{"compound": "MgF₂(110)", "system": "top Mg atom (originally bonded to 5 F) carrying 1 NMe3, surface area of 1.58 nm² per cell", "method": "r2SCAN+rVV10", "Bader charge of the Mg atom [e]": 1.78, "total Bader charge of the ligands [e]": 0.04, "outward displacement of the Mg atom [Å]": 0.27, "length of the Mg atom's shortest bond to the surface [Å]": 1.99, "number of the Mg atom's remaining bonds to the surface": 5}
{"compound": "Cu(110) (clean surface)", "system": "ordered monolayer of the carboxylic acid C7H6O2 (R-COOH → RCOO* + ½ H2, R = phenyl), grafting density 4.46 molecules/nm², 2 per simulation cell", "method": "rev-vdW-DF2", "remark": "not checked against measurements; a thicker slab binds a little more weakly", "reaction energy per molecule (from the uncoated surface and the gas, negative if favourable) [eV]": -1.48, "reaction energy per area (from the uncoated surface and the gas, negative if favourable) [eV/nm²]": -6.6}
{"compound": "reaction Si3H8* → SiH3SiH2* + SiH3* on Ni-terminated δ-Ni2Si(100) (axes b < a < c) precovered with 2.9 CH2CHCH2 per nm²", "system": "in-plane cell area 1.05 nm²", "method": "RPBE//rev-vdW-DF2", "remark": "the layer rearranges into a higher form than its reference, and a lower one may exist; an adsorbate has partly split; it may split as it lands", "activation barrier from the adsorbed reactant [eV]": 0.72}
{"compound": "a-SiOC (9 at.% C, H-free, Si₄₂C₁₀O₆₄ supercell)", "system": "reaction Si-O + HBr → Si-Br + H-O of one molecule with one Si-O bond, at one 1.65 Å bond picked for a low transition state, with the attacked Si bonded to 3 O and 1 C, and the leaving O to 2 Si at an angle of 92° to the bond, before the molecule comes", "method": "r2SCAN+rVV10", "remark": "the glass is a bond-switching model", "Bader charge of the attacked Si [e]": 3.14, "Bader charge of the leaving O [e]": -1.60}
{"compound": "amorphous InZnO_x (In/Zn = 1/1)", "system": "O atom (bonded to 4 In; 3.78 Å from the defect) at interstitial H (charge -1; as a hydroxyl; nearest metals In at 2.5 Å, In at 2.7 Å, In at 2.8 Å, In at 2.8 Å and In at 3.1 Å)", "method": "HSE06 on r2SCAN geometries", "remark": "such values missed their lab check; a learned potential made the glass; it may ionize in a larger cell; metals trap two of the electrons, and in HSE06 such forms are almost never as stable as charge +1", "quadrupole coupling C_Q of ¹⁷O [MHz]": -3.23}
{"compound": "H segregated at the Σ5 (210)[001] symmetric tilt grain boundary in fcc Au", "system": "0.76 nm² per solute atom", "method": "RPBE", "remark": "the same calculation in r2SCAN missed its lab check", "segregation energy from an interstitial site in bulk Au (negative if bound) (most stable site) [eV]": -0.35}
{"compound": "Ru(chd)(CO)3 adsorbed on Ru(10-15) precovered with 5.9 NH per nm²", "system": "1.69 nm² cell, chd: 1,3-cyclohexadiene", "method": "optB88-vdW//rev-vdW-DF2", "remark": "the same calculation in rev-vdW-DF2 missed its lab check on clean surfaces; the layer rearranges into a higher form than its reference, and a lower one may exist; an adsorbed state may be short-lived; it may split as it lands; the search may have missed a lower arrangement of the layer; it binds differently on the clean surface", "change in adsorption energy from the clean surface (positive if weaker) [eV]": 1.53}
{"compound": "wurtzite ZnO(0001) capacitor with shorted CoAl(110) electrodes", "system": "8 cation planes thick, CsCl-type CoAl strained to fit the film, single domain", "method": "r2SCAN+rVV10", "remark": "the same calculation in HSE06 missed its lab check; an interface reacted; carriers spilled into the film in r2SCAN+rVV10, so barriers and fields reflect a pinned band edge, not the interface", "electron barrier (interface that the polarization points away from) [eV]": -0.99, "electron barrier (interface that the polarization points toward) [eV]": 0.21, "hole barrier (interface that the polarization points away from) [eV]": 2.18, "hole barrier (interface that the polarization points toward) [eV]": 0.97}
{"compound": "fourth intermediate in the aqueous cleavage of the Si-Si bond of SiF2-Si on an edge of a ten-atom cage cut from silicon and capped with H, as on a (100) face (a cluster model of silicon) by NH2O⁻", "system": "3 further explicit waters, etchant at 1 mol/L, associative path; at this point: with the bond broken and a new group on the center", "method": "B3LYP-D4/C-PCM", "Si-Si distance (bond to the leaving group) [Å]": 4.280}
{"compound": "single Si vacancy at the Si-terminated C11b-WSi₂(112) surface", "system": "surface atoms displaced to the lowest-energy structure found in the as-cut cell", "method": "r2SCAN", "remark": "not checked against measurements; may depend on the cell's size; this form of the face wouldn't be stable in equilibrium", "Vineyard attempt frequency (along [11-1]) [THz]": 9.1, "magnitude of the saddle's imaginary frequency (along [11-1]) [THz]": 3.3}
{"compound": "Ir(100) slab, initially bare, with F surface coverage of 13.6 atoms per square nanometre", "system": "reaction 1/2 F2(g) → F(surface), surface area of 1.18 nm² per cell", "method": "rev-vdW-DF2//r2SCAN+rVV10", "remark": "r2SCAN+rVV10 missed its lab check", "mean reaction energy (from zero up to this coverage) [eV]": -2.51, "mean reaction energy (from 10.2 per nm² up to this coverage) [eV]": -2.36}
{"compound": "clean 4H-SiC(112̄0) after uptake of 7.5 HCl/nm²", "system": "reaction HCl(g) → HCl(surface, split or whole), surface area of 1.07 nm² per cell", "method": "HSE06//r2SCAN+rVV10", "remark": "r2SCAN+rVV10 missed its lab check on metals", "mean reaction energy (from zero up to this coverage) [eV]": -3.21, "mean reaction energy (from 3.7 per nm² up to this coverage) [eV]": -3.08}
{"compound": "F_O in amorphous Ga-Zn oxide (Ga:Zn = 1:2)", "system": "in place of an O atom that had two Ga neighbors at 1.83 and 1.85 Å and one Zn neighbor at 1.99 Å", "method": "HSE06", "remark": "a learned potential made the glass; not checked against measurements; one site in one model; one of its charges may have a lower form; includes a lasting rearrangement of the glass", "transition level below conduction band (+1/-1) [eV]": -0.55}
{"compound": "aminated monoclinic HfO2(001), with 3.8 bridging NH2 and 3.8 bridging OH per nm²", "system": "band of the O-H stretch of hydrogen-bonded OH bonded to two Hf (one mode per cell) at the reacting site after the step N-H* + SiMe3(NMe2) → N-SiMe3* + HNMe2, 1.1 nm² cell", "method": "rev-vdW-DF2", "remark": "the product may have lower forms", "mean length of the stretching bonds [Å]": 1.015}
{"compound": "zinc-blende ZnS(110), with one H2S for each top Zn, a third of them split into SH and H", "system": "band of the S-H stretch of weakly hydrogen-bonded SH2 bonded to Zn (the 3rd highest in wavenumber of 3 such; 2 modes per cell) at the reacting site before the step S-H* + SiMe3(NMe2) → S-SiMe3* + HNMe2, 1.2 nm² cell", "method": "r2SCAN+rVV10", "harmonic wavenumber of the band's lowest mode [cm-1]": 2295, "harmonic wavenumber of the band's highest mode [cm-1]": 2329}
{"compound": "Si₃H₈(ads) → SiH₃SiH₂SiH₂(ads) + H(ads) on Si-terminated tetragonal MoSi₂(112), PF₃-precovered at 4.0 nm⁻²", "system": "in-plane cell area 1.24 nm²", "method": "optB88-vdW//rev-vdW-DF2", "remark": "the same calculation in rev-vdW-DF2 missed its lab check on clean surfaces' barriers; the layer has a lower arrangement that the search missed; the surface itself rearranges; counts from the reactant's rearranged layer; the top may be too high, as its layer is in a higher form than the reactant's; the search may have missed a lower arrangement of the layer", "energy of the transition state relative to the gas-phase reactant [eV]": -0.21, "energy of the transition state less that on the clean surface, both relative to the gas [eV]": 0.05}
{"compound": "amorphous multicomponent oxide with In, Ga and Zn cations in a mole ratio of 2:3:1", "system": "O atom (bonded to 2 In and 1 Ga; 3.94 Å from the defect) at an O vacancy (charge +2; the missing O was bonded to 1 In and 2 Ga; nearest metals In at 2.0 Å, Ga at 2.3 Å, Ga at 2.5 Å, Ga at 3.5 Å and Ga at 3.7 Å)", "method": "LAK on r2SCAN geometries", "remark": "such values missed their lab check; a learned potential made the glass; includes a lasting rearrangement of the glass; the sign means little, as η is near 1", "quadrupole coupling C_Q of ¹⁷O [MHz]": 2.61}
{"compound": "fluorinated (010)-oriented beta-phase Ga₂O₃, fluorine areal density 11.6×10¹⁴ cm⁻²", "system": "reaction Ga(acnac)3* → Ga vacancy + Ga(acnac)3(g) (acnac = 4-iminopent-2-en-2-olate) at a top Ga atom (originally bonded to 3 F and 2 O), surface area of 1.37 nm² per cell", "method": "r2SCAN+rVV10", "remark": "not checked against measurements; a state may be metastable; the surface is metastable, as it has a lower form", "desorption energy of the etch product [eV]": 6.13}
{"compound": "α-cristobalite SiO2(101) with 4.9 single silanols per nm²", "system": "band of the C-H stretch of CH bonded to two C and Ru (5 modes per cell) at the reacting site before the step O-Ru(C5H5)* + H2O + H2O → O-Ru(OH)* + CpH + H2O (earlier: RuCp2 binds at O-H and loses Cp as CpH), 1.6 nm² cell", "method": "rev-vdW-DF2", "remark": "not checked against measurements", "infrared intensity (per cell, field normal to the surface) [km/mol]": 3.0}
{"compound": "Co monomer on Al(111) with a quarter of the first-layer atoms replaced by In", "method": "r2SCAN+rVV10", "remark": "the adatom is metastable, as it's lower once it enters or rearranges the surface; functionals disagree on its spin; the added element's arrangement is assumed", "energy change on exchange with a surface atom [eV]": -0.868}
{"compound": "dissociation of adsorbed CHNH to adsorbed CH and NH on Sc/Si-terminated ScSi(010) (c < a < b setting)", "method": "harmonic transition-state theory on RPBE//rev-vdW-DF2", "log10 of the forward rate constant in s⁻¹ (200 °C)": 1.4, "log10 of the forward rate constant in s⁻¹ (300 °C)": 3.5, "log10 of the forward rate constant in s⁻¹ (400 °C)": 5.0, "log10 of the backward rate constant in s⁻¹ (300 °C, per site at unit coverages)": 1.6}
{"compound": "orthorhombic Al1 Zr1", "space_group": "Cmcm", "system": "carbon at an interstitial site paired with a zirconium vacancy (Cᵢ–V_Zr)", "method": "RPBE + defect scattering theory", "remark": "not checked against measurements; only metastable, as the same atoms are lower as a pair", "residual resistivity in the dilute limit (averaged over directions) [μΩ cm per at.%]": 51.8}
{"compound": "bare a-Al₂O₃", "system": "C atom (bonded to 2 O and C) of intact adsorbed acetic acid, adsorbed at a surface density of 0.90 × 10¹⁴ per cm²", "method": "r2SCAN on r2SCAN+rVV10 geometries", "remark": "one small patch, and a learned potential made the glass; at best metastable, as a reacted form is lower", "Bader charge of C (ground state) [e]": 1.56}
{"compound": "gaseous SiMe3(acac)", "system": "name: (acetylacetonato)trimethylsilane", "method": "G0W0@ωB97X-D3(BJ)//ωB97X-D3(BJ)", "binding energy of occupied level 19 (counted from the highest, with levels of like energy grouped) [eV]": 15.9, "binding energy of occupied level 20 (counted from the highest, with levels of like energy grouped) [eV]": 16.7, "binding energy of occupied level 21 (counted from the highest, with levels of like energy grouped) [eV]": 18.3, "binding energy of occupied level 22 (counted from the highest, with levels of like energy grouped) [eV]": 19.8}
{"compound": "elementary step SiHCl₃* → SiCl₃* + H* on CoSi(100) (Co/Si termination) precovered with 1.9 cyclopentadienyl (Cp) per nm²", "system": "in-plane cell area 1.56 nm²", "method": "harmonic transition-state theory on optB88-vdW//rev-vdW-DF2", "remark": "the same calculation in rev-vdW-DF2 missed its lab check on clean surfaces' barriers; any barrier to entering the layer is left out; may be too fast, as any rise to the separated fragments isn't counted", "log10 of the reaction probability per collision from the gas (300 °C, if the layer doesn't block it)": -1.1}
{"compound": "cubic BN (boron nitride)", "space_group": "F4̄3m", "system": "vanadium at the boron position, charge -1, spin 3/2, about C3v symmetry, nucleus: V with 4 N at 1.85 to 1.86 Å, part of the defect and with the most spin", "method": "HSE06", "net spin on the atom (in its Voronoi cell) [electrons]": 2.245, "net s spin on the atom (in its PAW sphere) [electrons]": 0.018, "net p spin on the atom (in its PAW sphere) [electrons]": 0.047, "net d spin on the atom (in its PAW sphere) [electrons]": 2.201}
{"compound": "otherwise H-covered Ge(001)-2×1", "system": "reaction SiHCl3(g) → SiCl3* + H* (dissociative adsorption; SiCl3 goes to the Sn atom and H to the Ge atom) at the two atoms of one dimer (bare Ge and bare Sn), 2.56 nm² cell", "method": "rev-vdW-DF2//r2SCAN+rVV10", "remark": "not checked against measurements", "adsorption energy before reaction (negative if bound) [eV]": -0.40, "reaction energy (from the separated reactants to the product) [eV]": -1.16}
{"compound": "elementary step CH₂CH* + O* → C₂H₂* + OH* on Rh(100)", "method": "r2SCAN+rVV10//rev-vdW-DF2", "remark": "not checked against measurements", "reaction energy (each species adsorbed separately) [eV]": -0.64}
{"compound": "lone indium atom on a free-standing one-layer 1H-WSe₂ membrane with one vacant Se column (two Se atoms missing)", "method": "RPBE on r2SCAN+rVV10 geometries", "remark": "the same calculation in r2SCAN+rVV10 missed its lab check; the saddle is unconfirmed", "energy relative to an adatom on the pristine sheet (at the transition state for passing through) [eV]": 2.46}
{"compound": "the reaction HfCpCl3* + Si* → HfCpCl2* + SiCl* on Si-terminated HfSi(210) (axes b < c < a)", "method": "RPBE//rev-vdW-DF2", "remark": "this method puts whole depositions too far uphill", "reaction energy (each species adsorbed separately) [eV]": -0.06}
{"compound": "freestanding anatase (I41/amd) TiO₂ (101) slab with 6 cation layers", "system": "p(2×1), clean surfaces, 2 Sm on Ti sites plus 1 O vacancy per 39 Å², dopants one cation layer below the surface", "method": "r2SCAN on r2SCAN+rVV10 geometries", "remark": "the same calculation in r2SCAN+rVV10 missed its lab check", "segregation energy from the film's middle (negative if favorable) [eV per Sm]": -0.216}
{"compound": "amorphous InGaZnO4 of low density (5.24 g/cm³)", "system": "H atom (neighbours Ga at 1.62 Å (which has 3 O), Zn at 1.81 Å (3 O); nearest O at 2.68 and 2.83 Å) at an O vacancy holding one H (charge 0; as H on metal; the missing O was bonded to 2 Ga and 1 Zn; nearest metals Zn at 1.8 Å, Ga at 2.0 Å, Ga at 2.8 Å, Ga at 3.7 Å and Ga at 4.0 Å)", "method": "HSE06 on r2SCAN geometries", "remark": "not checked against measurements; a learned potential made the glass; this form is never the stable one in HSE06", "isotropic ¹H hyperfine coupling [MHz]": 5.2, "principal ¹H hyperfine value (smallest in size) [MHz]": 4.1, "principal ¹H hyperfine value (middle in size) [MHz]": 4.3, "principal ¹H hyperfine value (largest in size) [MHz]": 7.1}